Formula & Space group & Functional & Calculated band gap [eV] & expt. \\
\hline
HfIrSi & P$\bar{6}$2m & PBEsol+SOC & 0.00 & HfIrSi (C37 (Co2Si type), Pnma): band gap = 0 eV (a metal, no gap) \\